Computed values

formula, symmetry, functional, formation energy [eV/atom]
CoPt2Al2, #44, MACE-MPA-0 (machine-learned potential), -0.5